First-principles data

dizirconium silicide (Zr<sub>2</sub>Si) in I4/mcm, tetragonal by r²SCAN => net magnetic moment μ 0.00 μB per atom
HfRuRh<sub>2</sub>In<sub>2</sub> in P4mm, tetragonal by PBEsol => net magnetic moment μ 0.00 μB per atom
Ca<sub>2</sub>HfZrO<sub>6</sub> in P4<sub>2</sub>/n, tetragonal by r²SCAN => net magnetic moment μ 0.00 μB per atom
VW<sub>3</sub>B<sub>2</sub> in Cm, monoclinic by r²SCAN => net magnetic moment μ 0.00 μB per atom